DFT results

a 5-atom Zn cluster on Cu(100), lowest flat-lying form | r²SCAN+rVV10 | shortest Zn-Zn internuclear distance in the cluster 2.54 angstrom | shortest bond length to surface Cu 2.43 angstrom | net Bader charge of the cluster 0.57 e | net Hirshfeld spin moment of the cluster 0.0 μ_B | cluster–support adhesion energy, E_adh (gas-phase cluster fixed in the adsorbed geometry as reference, positive for binding) 8.77 eV
Zn_3 cluster on monolayer MoS₂, lowest in energy among the heaped or upright isomers | r²SCAN+rVV10 (remark: the heaped form may be barely stable, or a saddle) | shortest Zn-Zn internuclear distance in the cluster 2.52 angstrom | shortest bond length to surface S 2.64 angstrom | net Bader charge of the cluster 0.50 e | net Hirshfeld spin moment of the cluster 0.0 μ_B | cluster–support adhesion energy, E_adh (gas-phase cluster fixed in the adsorbed geometry as reference, positive for binding) 0.64 eV
zinc cluster (n = 3) on a bare TaN(100) substrate in the distorted cubic phase, minimum-energy surface-parallel geometry | PBEsol (remark: a soft, vacancy-free slab, unlike the real crystal) | shortest Zn-Zn internuclear distance in the cluster 2.45 angstrom | shortest bond length to surface N 2.42 angstrom | net Bader charge of the cluster -0.22 e | net Hirshfeld spin moment of the cluster 0.0 μ_B | cluster–support adhesion energy, E_adh (gas-phase cluster fixed in the adsorbed geometry as reference, positive for binding) 2.98 eV
zinc cluster containing 4 atoms, supported on titanium(0001), minimum-energy surface-parallel geometry | PBEsol (remark: the program warned about an electronic state; the slab's magnetism may be an artefact) | shortest Zn-Zn internuclear distance in the cluster 2.64 angstrom | shortest bond length to surface Ti 2.52 angstrom | net Hirshfeld spin moment of the cluster 0.0 μ_B | cluster–support adhesion energy, E_adh (gas-phase cluster fixed in the adsorbed geometry as reference, positive for binding) 7.34 eV